Calculated properties

When a neutral As vacancy (site 1 of 4) in Al3As2Sb in Pm (48-atom cell) is calculated with LDA (remark: doubtful), the net spin moment of the cell is 0.498 μB and the largest spin moment on one atom is 0.114 μB.
We ran PBEsol on Er$_{Al}$ in cubic aluminum nitride (AlN) in Fm-3m (12.5% Er substitution) and found that its net spin moment of the cell is 3 μB and its largest spin moment on one atom is 2.753 μB.
When F$_{O}$ (next to 6 Ba) in rhombohedral Ba$_3$NiO$_4$ in R-3c (sublattice concentration 1/16) is calculated with r²SCAN, the net spin moment of the cell is 7 μB and the largest spin moment on one atom is 1.361 μB.
We ran LDA on Sc$_{W}$ in scheelite calcium tungsten oxide (sublattice concentration 1/8) and found that its net spin moment of the cell is 3 μB and its largest spin moment on one atom is 0.485 μB.
We ran r2SCAN+rVV10 on Ti$_{Zr}$ in tetragonal ZrMoO$_4$ in I4$_1$/amd (sublattice concentration 1/4) and found that its net spin moment of the cell is 8 μB and its largest spin moment on one atom is 1.414 μB.
We ran r²SCAN on Pb$_{Ga}$ in cubic Fe$_3$Ga in Pm-3n (sublattice concentration 1/8) (remark: doubtful) and found that its net spin moment of the cell is 59.34 μB.
We ran WC on Ni$_{Au}$ (site 2 of 2) in tetragonal MoPd$_{12}$Au$_3$ in P4/mmm (sublattice concentration 1/6) (remark: doubtful) and found that its net spin moment of the cell is 1.311 μB.
We ran PBEsol on Br$_{Te}$ (site 3 of 3) in orthorhombic Ag$_3$VTe$_4$ in Pmn2$_1$ (sublattice concentration 1/16) and found that its net spin moment of the cell is 1 μB and its largest spin moment on one atom is 0.931 μB.
When Sc$_{Rh}^{×}$ in cubic ScRhZn$_4$ in F-43m (cell size N$_{atoms}$ = 24) is calculated with r²SCAN (remark: doubtful), the net spin moment of the cell is 0.370 μB and the largest spin moment on one atom is 0.118 μB.
When Ti substituting for Nb in LiSc2NbO6 in R3 (1 in 4) is calculated with r2SCAN+D3(BJ)-ATM, the net spin moment of the cell is 1 μB.
We ran HSE06 on V$_{Hg}^{×}$ in hexagonal MnHgSe$_2$ in P6$_3$/mmc (cell size N$_{atoms}$ = 32) and found that its net spin moment of the cell is 24 μB and its largest spin moment on one atom is 3.722 μB.
When a neutral Ca vacancy (4-fold site) in Ca3NbN3 in Cmcm (28-atom cell) is calculated with PBEsol (remark: doubtful: the moment doesn't fit the electron count, so bands are partly filled on this k-mesh), the net spin moment of the cell is 0.665 μB and the largest spin moment on one atom is 0.068 μB.
When Ca$_{Li}^{×}$ in tetragonal LiCaAs in P4/nmm (cell size N$_{atoms}$ = 24) is calculated with TASK (remark: doubtful: the moment doesn't fit the electron count, so bands are partly filled on this k-mesh), the net spin moment of the cell is 0.778 μB and the largest spin moment on one atom is 0.049 μB.
We ran r²SCAN on Co substituting for Fe in NaLa2FeO6 in R-3 (1 in 4) and found that its net spin moment of the cell is 11 μB and its largest spin moment on one atom is 2.487 μB.
When Cu$_{Ga}^{×}$ in orthorhombic Cu$_2$GaAlO$_4$ in Pmma (cell size N$_{atoms}$ = 32) is calculated with r²SCAN, the net spin moment of the cell is 2 μB and the largest spin moment on one atom is 0.894 μB.
We ran PBEsol on V$_{Co}^{×}$ in tetragonal Sc$_6$RuCo in I4/mmm (cell size N$_{atoms}$ = 32) (remark: doubtful) and found that its net spin moment of the cell is 1.173 μB.
When Zr$_{Y}$ (6-fold site) in orthorhombic Y$_3$RuO$_7$ in C222$_1$ (sublattice concentration 1/12) is calculated with BEEF-vdW (remark: not the ground state; doubtful: the moment doesn't fit the electron count, so bands are partly filled on this k-mesh), the net spin moment of the cell is 9.358 μB and the largest spin moment on one atom is 1.882 μB.
We ran PBEsol on K$_{Ba}$ in monoclinic BaV$_3$O$_8$ in P2$_1$/m (sublattice concentration 1/4) and found that its net spin moment of the cell is 3 μB and its largest spin moment on one atom is 0.442 μB.
We ran r2SCAN50 on Li$_{i}^{×}$ in trigonal Ca$_3$STe$_2$ in P-3m1 (cell size N$_{atoms}$ = 24) (remark: doubtful) and found that its net spin moment of the cell is 0.500 μB and its largest spin moment on one atom is 0.011 μB.
We ran EV93 on Al$_{Ta}$ in orthorhombic tantala (Ta$_2$O$_5$) in Pmmn (12.5% Al substitution) (remark: doubtful: the moment doesn't fit the electron count, so bands are partly filled on this k-mesh) and found that its net spin moment of the cell is 1.771 μB and its largest spin moment on one atom is 0.849 μB.
When H$_{i}^{×}$ in rhombohedral MnFeBr$_4$ in R-3m (cell size N$_{atoms}$ = 24) is calculated with HSE06, the net spin moment of the cell is 35 μB and the largest spin moment on one atom is 4.643 μB.
We ran PBEsol on Sb$_{Te}$ (6-fold site) in orthorhombic La$_2$Te$_3$MoO$_{12}$ in Pnma (sublattice concentration 1/12) and found that its net spin moment of the cell is 1 μB.
When Co$_{Cu}$ in orthorhombic copper(I) dicyanamide (CuC$_2$N$_3$) in Cmcm (sublattice concentration 1/8) is calculated with mBEEF, the net spin moment of the cell is 2 μB and the largest spin moment on one atom is 1.918 μB.
We ran r²SCAN on Mn$_{Sn}$ in stannite CCdTS in I-42m (sublattice concentration 1/4) and found that its net spin moment of the cell is 3 μB and its largest spin moment on one atom is 3.886 μB.